Simulation summary

1. H-passivated Si(100)-2×1 with each dimer atom bonded to one H, reaction Si-H* + Ru(PhEt)(Et-chd) → Si-Ru(PhEt)(Et-chd·H)* (Ru(PhEt)(Et-chd) = (1-ethyl-1,4-cyclohexadiene)(ethylbenzene)ruthenium), 1.18 nm² cell: optB88-vdW//r2SCAN+rVV10 (remark: r2SCAN+rVV10 missed its lab check on barriers; a lower path may exist; crowded by its periodic images) Ea from the adsorbed state 1.34 eV, ΔETS (vs. separated reactants) 0.48 eV
2. a-SiO₂ with 4.1 OH/nm², reaction O-H* + O-Si(nPr)Cl2* → (O)2Si(nPr)Cl* + HCl (later ligand exchange; following O-H* + Si(nPr)Cl3 → O-Si(nPr)Cl2* + HCl; the grafted Si is bonded to one O of the surface), 1.45 nm² cell: RPBE//r2SCAN+rVV10 (remark: r2SCAN+rVV10 missed its lab check on barriers; a higher saddle may lie on the way; one patch of a glass that a learned potential made) activation energy Ea 1.40 eV, reverse barrier height with respect to the products in their adsorbed state 1.28 eV